Computed values

(101) surface of α-cristobalite SiO2 with a single-silanol density of 4.9 nm⁻², C atom (in C9H22O4V; bonded to 3 H and C; one of 6 alike) of the adsorbed product of the step O-H* + VO(OiPr)3 → O-V(OH)(OiPr)3*, areal coverage of 0.61 per square nanometer; PBEsol ΔSCF on r2SCAN+rVV10 geometries (remark: its lab check passed, but had no case like this; the product may have lower forms); core-level C 1s binding energy (from the vacuum level of the adsorbate-free surface, calibrated to one measured line) 290.33 eV